Simulation summary

ZB AlN:Si,C (2.08% of cations replaced by Si, 2.08% of anions by C), fully relaxed Al₄₇SiCN₄₇ supercell, one special quasi-random structure / r2SCAN+rVV10 / ECN(Al): 4.0 / average bond distance of Al to its bonded neighbors: 1.892 Å / ECN(Si): 4.0 / average bond distance of Si to its bonded neighbors: 1.803 Å / ECN(N): 4.0 / average bond distance of N to its bonded neighbors: 1.890 Å
hexagonal wurtzite CdSe (P6₃mc) containing 4.9×10²⁰ I per cm³ on Se sites, 2.78% of them, neutral dopant repeated periodically, cell clamped at the dopant-free r2SCAN+rVV10 lattice, SO coupling ignored / TASK on r2SCAN geometries (remark: the same calculation in HSE06 missed its lab check) / calculated change in the gap between the host-like VBM and CBM on doping: -0.020 eV
bare Ta(110), ordered monolayer of the phosphonic acid C12H11O3P (R-PO(OH)2 → RPO3H* + ½ H2, R = biphenyl-4-yl), 5.21 molecules per nm², 2 per cell / optB88-vdW on rev-vdW-DF2 geometries (remark: not checked against measurements; noisy by about 0.05 eV) / work function of the bare surface: 4.99 eV
ordered AlSb₀.₅As₀.₅ in No. 115, interstitial P atom, ordered phase of the alloy / r2SCAN+rVV10 with HSE06 band edges (remark: a lower state may be missing) / ZPL for capture of a valence-band hole (initial charge state -1): 0.78 eV / lattice relaxation energy for hole capture by the -1 charge state: 0.26 eV / average phonon energy for hole capture in charge state -1: 22 meV / lower limit of the Huang-Rhys parameter for hole capture at q = -1: 11.9 / classical nonradiative hole-trapping barrier (defect charge -1 before capture): 0.26 eV / PL FWHM (300 K, hole capture, initial charge -1): 0.28 eV